rhombohedral Tl4ScPu3S8 (R-3m)
functional: r2SCAN+rVV10
ΔE to next VB (same spin): 0.00 eV